[r²SCAN] lutetium/indium arsenide (110) contact: areal energy density of the interface = -3.87 J m⁻²
[r²SCAN] ruthenium/Cd₂SeTe(110) contact: areal energy density of the interface = 1.69 J m⁻²